At the HSE level, InGaAl2N3P (space group Cm) (remark: doubtful: it includes the strain energy of another functional's geometry) shows an alloy formation enthalpy from the Cmm2 parent compounds Ga2Al2N3P and In2Al2N3P of 14.20 meV atom⁻¹.